PBEsol with the coupling to phonons gives Zr₂Te (P4/nmm, tetragonal) a Sommerfeld coefficient γ of 2.29 mJ/(mol K²).
PBEsol with the coupling to phonons predicts that TiBe₅ (P6/mmm, hexagonal) has a Sommerfeld coefficient γ of 7.93 mJ/(mol K²).
PBEsol with the coupling to phonons gives TlPb₃Se₃S (Pm3̄m, cubic) a Sommerfeld coefficient γ of 9.44 mJ/(mol K²).
PBEsol with the coupling to phonons predicts that PtCuBe2 (Fm-3m) has a Sommerfeld coefficient γ of 4.31 mJ/(mol K²).
PBEsol with the coupling to phonons gives LaYRh₆H₂ (Fm3̄m, cubic) a Sommerfeld coefficient γ of 21.68 mJ/(mol K²).
PBEsol with the coupling to phonons gives YRh₂B₂C (I4/mmm, tetragonal) a Sommerfeld coefficient γ of 6.74 mJ/(mol K²).
PBEsol with the coupling to phonons gives PtAg₄AlO₂ (P3̄m1, trigonal) a Sommerfeld coefficient γ of 4.48 mJ/(mol K²).
PBEsol with the coupling to phonons gives InGe₇ (P4̄3m, cubic) a Sommerfeld coefficient γ of 12.69 mJ/(mol K²).
PBEsol with the coupling to phonons predicts that ScZrN₂ (P4/mmm, tetragonal) has a Sommerfeld coefficient γ of 2.83 mJ/(mol K²).
PBEsol with the coupling to phonons predicts that ScHfBeAl3 (R-3m) has a Sommerfeld coefficient γ of 14.68 mJ/(mol K²).
PBEsol with the coupling to phonons predicts that Lu2IrPt (Fm-3m) has a Sommerfeld coefficient γ of 5.60 mJ/(mol K²).
PBEsol with the coupling to phonons gives CoRuAl2 (Fm-3m) a Sommerfeld coefficient γ of 6.29 mJ/(mol K²).
PBEsol with the coupling to phonons predicts that LiLuHg₆ (P6̄m2, hexagonal) has a Sommerfeld coefficient γ of 11.24 mJ/(mol K²).
PBEsol with the coupling to phonons gives TiCuAuZn (F4̄3m, cubic) a Sommerfeld coefficient γ of 6.35 mJ/(mol K²).
PBEsol with the coupling to phonons predicts that Li₂HgSn (Fm3̄m, cubic) has a Sommerfeld coefficient γ of 5.63 mJ/(mol K²).
PBEsol with the coupling to phonons gives ZnAl₂ (P3̄m1, trigonal) a Sommerfeld coefficient γ of 4.17 mJ/(mol K²).